Calculated properties

## CrTh2N3 in Immm
DFT (r2SCAN) results
E_form: -1.61 eV atom⁻¹

## BAs with 25% BP, doped with 10^17.5 cm⁻³ Si, grown at 900 °C with anion share 0
Our DFT code (r2SCAN) results
common logarithm of the number of holes per cubic centimeter: 17.40
acceptor binding energy: 0.0530 eV
supersaturation Δμ: -0.587 eV

## Y2Os2Al in C2/c
DFT (r2SCAN) results
remark: the magnetic order is undecided
magnetic moment: 0.12 μB/atom

## Cu2LiI3 in P3m1, trigonal, H(i) center
r2SCAN+rVV10, against HSE06's band edges results
donor level below the CBM: 2.40 eV
H_i acceptor level above the VBM: 0.64 eV
min(E_T − E_V, E_C − E_T) for the deepest defect level: 0.64 eV

## Bi2CaKO6 in Pmc21, orthorhombic
DFT (PBEsol) results
V/N: 14.5 A^3/atom

## Sn4As3 in R-3m, rhombohedral, (10-14) slab
r2SCAN+rVV10 results
work function: 4.31 eV

## Si: silicon with 3 B added and 1 Si removed, in charge state −1, structure 60b70d
Our DFT code (PBEsol) results
net change in energy since the start: -0.14 eV

## MgNaH3 in R-3, rhombohedral, Ca(Na) center
the study of a defect in HSE06 (on r2SCAN's structures) results
HSE06 donor level below the CBM: 0.50 eV
deepest defect level from the nearest band edge (HSE06): 0.50 eV

## MgKP in P4/nmm, tetragonal
hybrid DFT (HSE06) results
theoretical electronic band gap: 2.58 eV

## Ta-doped WSe2 (10^20.7 cm⁻³) grown at 1000 °C with an anion share of 0.6
VASP (PBEsol with hybrid band edges) results
common logarithm of the number of holes per cubic centimeter: 20.70
acceptor binding energy: 0.158 eV
supersaturation Δμ: -0.0351 eV

## CsAs4O6I in P6/mmm, hexagonal, (0001) slab
HSE06, with the vacuum from r2SCAN+rVV10 results
HSE06 ionization potential: 6.62 eV
HSE06 electron affinity: 3.09 eV

## LiP in P21/c
hybrid DFT (HSE06) results
theoretical min. direct gap: 1.80 eV